Calculated properties

With DFT (LDA), we obtain for a (111) film of K (about 12 Å thick, with Na for the outermost K) an electron work function of 2.40 eV.
Calculations on the (110) Li2AuSn surface (F-43m) (9.1 Å thin film) with PBE+D3 yield an electron work function of 3.97 eV.
Calculations on the (100) IrNiSi2 surface (Pmn21) (3.5 Å thin film) with DFT (PBE) yield an electron work function of 4.55 eV.
With DFT (LDA), we obtain for a (010)-cut slab of HfTiSi2 (about 10 Å thick, orientation given in the ordered crystal's axes, with tantalum in place of the outermost hafnium) (remark: doubtful) an electron work function of 4.51 eV.